formula & symmetry & case & theory & remark & result \\
\hline
a-HfO2 (6.7 OH/nm²) & - & reaction C5H13O3Si* + H2O → C5H14O3Si + OH* at a full inhibitor layer of trimethoxy(propyl)silane (bound by Si(nPr)(OMe)3 + H* → SiC5H13O2* + CH4O; 2.5 per nm²), lateral cell area 1.19 nm², under 10 Pa of gas & transition-state theory on HSE06-D3(BJ)//r2SCAN+rVV10 & r2SCAN+rVV10 missed its lab check on layers' densities and losses; one patch of a glass that a learned potential made & Arrhenius activation energy for reaction from the adsorbed state (250 °C) 0.76 eV; log10 of the first-order rate constant for reaction of the adsorbed species, in s⁻¹, at 250 °C 4.5; lg(k_rev/s⁻¹), T = 250 °C 9.5; k_B T² d ln k_des/dT for the gaseous product at 250 °C 0.92 eV; base-10 logarithm of the product desorption rate constant in s⁻¹ at 250 °C 12.3; lg of the reactive collision probability at the surface at 250 °C -7.0 \\
elementary step CHC(CH)OH* + * → CHCOH* + CH* on Ni(111) & - & - & harmonic transition-state theory on r2SCAN+rVV10//rev-vdW-DF2 & the same calculation in rev-vdW-DF2 missed its lab check on barriers; the barrier may be too low, as DFT didn't follow the whole path & log10 of the forward rate constant in s⁻¹ at 200 °C 4.6; log10 of the forward rate constant in s⁻¹ at 300 °C 6.0; log10 of the forward rate constant in s⁻¹ at 400 °C 7.1; lg(k_rev/s⁻¹) at 300 °C, site-normalised, unit coverages 5.3 \\
interstitial fluorine in low-density amorphous InGaZnO4 (5.24 g/cm³) & - & fluoride site in the -1 state, F–cation distances 1.85 Å (Ga) and 2.17 Å (Zn), E_F at the CB edge, ref. ½F2 & HSE06 & a learned potential made the glass; not checked against measurements; one site in one model & ΔE_f (charge -1) -3.59 eV \\
Co_i (intralayer) in free-standing monolayer 2H-MoTe2 & - & - & r2SCAN+rVV10 + SOC & such values missed their lab check & ε(1+/2+) − E_v -0.68 eV; E_c − ε(1+/2+) 1.72 eV; (+2/+1) transition level referenced to vacuum -5.62 eV; ε(0/1+) − E_v 0.04 eV; donor ionization energy (0/1+) 1.00 eV; (+1/0) transition level referenced to vacuum -4.91 eV \\
aqueous conversion of Hf(OH)4(H2O)2, HCO3⁻ and H⁺ into Hf(CO3)(OH)2(H2O)3 plus H2O & - & ligand, in any protonation state: carbonate & PBE0-D3(BJ)/SMD//B3LYP-D4 with no outer waters and a literature proton hydration energy & not checked against measurements, and ωB97M-V/SMD's mean absolute error on binding constants is 8.1 log units & base-10 logarithm of the equilibrium constant at 25 °C 11.3 \\
chlorine transfer from adsorbed Al(CH3CH(CH2)CH3)Cl to the Al-terminated Al3Ti(110) surface leaving adsorbed Al(CH3CH(CH2)CH3) & - & - & harmonic transition-state theory on r2SCAN+rVV10//rev-vdW-DF2 & the same calculation in rev-vdW-DF2 missed its lab check on barriers & log10 of the forward rate constant in s⁻¹ at 200 °C 10.0; log10 of the forward rate constant in s⁻¹ at 300 °C 10.5; log10 of the forward rate constant in s⁻¹ at 400 °C 10.8; lg(k_rev/s⁻¹) at 300 °C, site-normalised, unit coverages 12.5 \\
the gas-phase reaction BeMe2 → BeMe + Me & - & - & a collision-limit estimate on r2SCAN-D4//PBE0-D3(BJ) & not checked against measurements & log10 of the upper-bound first-order rate constant (s⁻¹) in the high-pressure limit at 200 °C -22.3; log10 of the upper-bound first-order rate constant (s⁻¹) in the high-pressure limit at 300 °C -15.3; log10 of the upper-bound first-order rate constant (s⁻¹) in the high-pressure limit at 400 °C -10.4 \\
conversion of the ring species cyclo[CCH2CH2CHCHCH2CHCH]* to cyclo[CCCH2CH2CHCHCH2CH]* with release of H* onto Rh(211) & - & - & RPBE//rev-vdW-DF2 & - & energy barrier for the surface reaction from the adsorbed initial state 0.88 eV \\
the gas-phase dissociative ionization e⁻ + SiCl2Br → SiClBr⁺ + Cl + 2 e⁻ & - & - & PBE0-D3(BJ)//ωB97X-D3(BJ) & not checked against measurements & 0 K thermochemical threshold energy 12.27 eV \\
substitutional defect Y_S in an unsupported 2H-WS2 sheet one monolayer thick & - & - & rev-vdW-DF2 & a lower bound, as the guest's own compounds aren't counted; not checked against measurements & formation enthalpy of the neutral defect, ΔH_f(q = 0), W-rich, Y chemical potential set by hcp Y 0.75 eV; formation enthalpy of the neutral defect, ΔH_f(q = 0), S-rich, Y chemical potential set by hcp Y 1.99 eV \\
clean (110) surface of RuAl & - & surface Al atom (bonded to 6 Ru and 4 Al, and to Cl of the adsorbate; 0.1 Å below the adsorbate-free surface's top heavy atom) beside intact adsorbed WCl6, adsorption density 1.00 nm⁻² & r2SCAN+rVV10 & at best metastable, as a reacted form is lower & shortest Al-Ru bond distance 2.49 Å; maximum Al–Ru bond length 2.64 Å; minimum Al–Al bond length 2.80 Å; Al-Al bond length (max) 2.99 Å; surface–adsorbate Al–Cl bond length 2.54 Å \\
the aqueous cleavage of the Si-C bond of Si(OSiH3)3-CH3 (a cluster model of a low-k organosilicate) by HF2⁻ & - & 3 further explicit waters, etchant at 1 mol/L, associative path & r2SCAN-D4/SMD//B3LYP-D4 & this method missed its lab check & largest free energy barrier at 25 °C measured from the reactants or any preceding minimum 146.6 kJ/mol; log₁₀(k_TST/s⁻¹) per bond (25 °C, [etchant] = 1 M) -12.9 \\
organosilicate glass (SiCOH) with two methyl groups to three Si (modelled as Si27C18O45H54) & - & reaction Si-CH3 + H2 → Si-H + CH4 of one molecule with one Si-CH3 bond, at one 1.84 Å bond picked as typical, with the attacked Si bonded to 3 O and 1 C, and the leaving C to 3 H and 1 Si at angles of 110°, 110° and 111° to the bond & PBE0-D3(BJ) on r2SCAN+rVV10 geometries & barely checked against measurements; the glass is a bond-switching model; other bonds change too; probably about 0.2 eV too low, to judge by coupled cluster on molecules & E_TS (vs. free gas + empty glass) 2.97 eV; energy barrier relative to the most stable pre-reaction complex at the bond 3.12 eV \\
amorphous indium-gallium oxide (3:1 In:Ga) & - & In atom (bonded to 5 O at 2.09 to 2.23 Å), pristine, quenched model 3 & r2SCAN with semicore states & such values missed their lab check, which had only other elements; a learned potential made the glass & C_Q (e²qQ/h) of ¹¹⁵In -124 MHz \\
amorphous SiO2 with 4.1 OH per nm² & - & reaction O-H* + APTES → O-Si(OEt)2(C3H8N)* + EtOH (APTES = (3-aminopropyl)triethoxysilane), 1.45 nm² cell, gas at 10 Pa & transition-state theory on ωB97M-V//r2SCAN+rVV10 & r2SCAN+rVV10 missed its lab check on sticking probabilities; a lower path may exist; one patch of a glass that a learned potential made; the slab has a lower form; with estimated vibrations & Arrhenius activation energy for reaction from the adsorbed state (250 °C) 1.22 eV; log10 of the first-order rate constant for reaction of the adsorbed species, in s⁻¹, at 250 °C 1.1; lg(k_rev/s⁻¹), T = 250 °C 5.7; lg of the reactive collision probability at the surface at 250 °C -4.5 \\
polar orthorhombic (Pca21) HfO2 with Ca on 3.12% of the cation sites and compensating vacancies on 1.56% of the O sites & - & clamped to the polar phase's (001) plane at -2% biaxial strain, in its own lowest orientation, one quasi-random Hf31CaO63 cell & GGA-PBEsol & not checked against measurements & relative energy with respect to the ferroelectric Pca2_1 film -24.1 meV per formula unit \\
bare Mo(110) & - & O atom (bonded to C, and to Mo of the surface; accepting an H bond from O) of intact adsorbed acetylacetone (enol), coverage 0.89 per nm² & r2SCAN on r2SCAN+rVV10 geometries & - & initial-state Bader charge of O (no core hole) -1.16 e; Bader charge of O with the core hole (hole charge included) -0.74 e; screening electrons gained by the adsorbate with the core hole (Bader count, which overstates charge transfer) 0.70 \\
bixbyite Y2O3 & - & Zn at an interstitial site (Zn_i) & DD-RSH-CAM & a lower state may be missing; a charge may not be stable; the host's gap may be too wide; this method missed its lab check & acceptor ionization energy (1−/0) 5.97 eV; E_c − ε(1−/0) 1.11 eV \\
gas-phase ion-pair formation e⁻ + AsH2Ph → AsHPh⁺ + H⁻ + e⁻ & - & - & ωB97M-V//ωB97X-D3(BJ) & not checked against measurements & 0 K thermochemical threshold energy 9.78 eV \\
the reaction Al(CH3)* → Al* + CH3* on Al-terminated θ-CuAl2(001) & - & - & harmonic transition-state theory on rev-vdW-DF2 & this method missed its lab check on barriers & log10 of the forward rate constant in s⁻¹ at 200 °C 8.5; log10 of the forward rate constant in s⁻¹ at 300 °C 9.1; log10 of the forward rate constant in s⁻¹ at 400 °C 9.4; lg(k_rev/s⁻¹) at 300 °C, site-normalised, unit coverages 7.9 \\
bare TiN(100) & - & reaction [C5H4N]* + Mo(NtBu)2(NMe2)2 → NMe2* + [C5H4N]Mo(NtBu)2(NMe2)* (Mo(NtBu)2(NMe2)2 = bis(tert-butylimido)bis(dimethylamido)molybdenum) at a full inhibitor layer of pyridine (bound by pyridine → C5H4N* + ½ H2; 4.5 per nm²), less one molecule per cell,, 1.78 nm² cell, gas at 10 Pa & transition-state theory on r2SCAN+rVV10 & not checked against measurements; from a constrained structure, not a true saddle; the final products' energy is unknown; with estimated vibrations & log₁₀ of the net reaction rate per surface site (s⁻¹) at 150 °C, side reactions ignored -46.6; log₁₀ of the net reaction rate per surface site (s⁻¹) at 250 °C, side reactions ignored -39.1; log₁₀ of the net reaction rate per surface site (s⁻¹) at 350 °C, side reactions ignored -34.0 \\
NiSi growth on Ni/Si-terminated NiSi(111) by thermal ALD with Ni(iPr2DAD)2 as precursor and SiCl4 followed by H2 as co-reactants & - & doses: 10 Pa for 2 s then 100 Pa for 10 s then 100 Pa for 10 s, with 5 s purges, iPr-dad: 1,4-diisopropyl-1,4-diazabutadiene & a mean-field microkinetic model on r2SCAN+rVV10//rev-vdW-DF2 (worse than guessing on published processes) & this model missed its lab check; growth from the precursor alone may be false; the model has no sink for the precursor's carbon, so any that stays limits growth; self-limited growth, off the film's composition, with solid C favoured; not yet steady & net Ni gain per ALD cycle at a substrate temperature of 400 °C 0.34 atoms/nm²; net Si gain per ALD cycle at a substrate temperature of 400 °C 0.00 atoms/nm² \\
Si–N bond cleavage in the silicon oxynitride cluster model Si(OSiH3)2(NH2)-NHSiH3 by HF together with H3O⁺ in aqueous solution & - & associative alternative to the most favorable pathway found, 1 M etchant as a preformed complex, 3 added explicit waters & r2SCAN-D4/SMD//B3LYP-D4 & this method missed its lab check; ωB97M-V's Si-N barriers are far below those from measured etch rates & largest free energy barrier at 25 °C measured from the reactants or any preceding minimum 50.6 kJ/mol \\
the aqueous oxidation of the Si-H bond of Si(SiH3)(SnH3)(OH)-H (a cluster model of SiGeSn) by HO2⁻ & - & 3 further explicit waters, etchant at 1 mol/L, multistep oxidation & ωB97M-V/SMD//B3LYP-D4 & this method missed its lab check; probably too high, as this functional overestimates saddles with a long O-O bond & ΔG‡ component at 25 °C from the electronic energy in vacuum 60.5 kJ/mol; implicit solvation term in ΔG‡ (25 °C) 11.0 kJ/mol; ZPE contribution to ΔG‡ at 25 °C -6.4 kJ/mol; thermal enthalpy term ΔH‡_therm of the Gibbs energy of activation at 25 °C -1.9 kJ/mol; −TΔS‡ at 25 °C 7.6 kJ/mol \\
HfRhGe & Pnma & r2SCAN structure, axes b < a < c & LAK + Boltzmann transport with a constant mean free path & the same calculation in r2SCAN missed its lab check & 295 K Hall concentration (unsigned, from the mean Hall coefficient) 8.31 ×10²² cm⁻³; Hall mobility per nanometre of carrier mean free path (T = 295 K) 0.452 cm² V⁻¹ s⁻¹ \\
the gas-phase dissociative electron attachment e⁻ + GeCl3(OAc) → GeCl2(OAc)⁻ + Cl & - & - & ωB97M-V//ωB97X-D3(BJ) & not checked against measurements & 0 K thermochemical threshold energy 0.00 eV \\
CCCC(ads) → 2 C2(ads) on CoSi(100) with Co/Si termination & - & - & rev-vdW-DF2 & - & C–C separation in the transition state of the bond undergoing scission 2.10 Å; TS imaginary mode frequency with a frozen slab (absolute value) 411 cm-1; Bader charge on the adsorbate in the transition state (net) -3.44 e; change in forward activation energy on including zero-point energy -0.04 eV \\
polar orthorhombic HfO2 with Ce substituting for 6.25% of the cations & - & zero stress, single Hf30Ce2O64 SQS cell, homogeneous polarization switching with polar and spacer layers interchanged & GGA-PBEsol & not checked against measurements; another path to the same state is lower & switching barrier E_b 82.2 meV per formula unit \\
near-interface Si dangling bond with three C back-bonds at SiO2/4H-SiC(1-100) & - & 0.3 Å into the 4H-SiC from interface 2, total charge 0, reaction: Si• + H2 → Si-H + H & LC-ωPBE + transition-state theory with a kT/h prefactor & one path at one site in one model; the same calculation in HSE06 missed its lab check & decadic logarithm of the forward rate constant in 1/s, corrected for zero-point energy, at 125 °C 5.2; decadic logarithm of the forward rate constant in 1/s, corrected for zero-point energy, at 400 °C 8.6 \\
Cu/MgO(100) (single adatom, bare surface) & - & - & HSE06+D3(BJ)//r2SCAN+rVV10 & the same calculation in r2SCAN+rVV10 missed its lab check on metal adatoms & E_b of the adatom relative to the free atom (negative = bound) -1.100 eV \\
Nb & Im-3m & free-standing [111] nanowire (d = 0.49 nm), 3-atom repeat unit, axial transport at 300 K & RPBE on rescaled r2SCAN geometries & not checked against measurements; functionals differ widely on its moments & conductance in the ballistic limit 4.46 G₀; area-specific ballistic conductance G_bal/A 1.79 ×10¹⁵ S/m²; ballistic conductance per area normalized to the bulk value 0.974; conductivity ratio σ/σ_bulk assuming equal, constant relaxation times 0.805 \\
bare Ru(0001) & - & reaction Hf(NMe2)4 → C8H23HfN4* + H* (by C-H scission; Hf(NMe2)4 = tetrakis(dimethylamido)hafnium) at a full inhibitor layer of 1,3-dimethylimidazol-2-ylidene (bound by IMe → C5H7N2* + ½ H2; 3.8 per nm²), less one molecule per cell,, 1.57 nm² cell, gas at 10 Pa & transition-state theory on r2SCAN+rVV10 & not checked against measurements; with estimated vibrations & Arrhenius activation energy for reaction from the adsorbed state (250 °C) 1.09 eV; log10(A / s⁻¹) for the reaction from the adsorbed state at 250 °C 8.6; log10 of the first-order rate constant for reaction of the adsorbed species, in s⁻¹, at 250 °C -1.9; lg(k_rev/s⁻¹), T = 250 °C 2.8; lg of the reactive collision probability at the surface at 250 °C -11.7 \\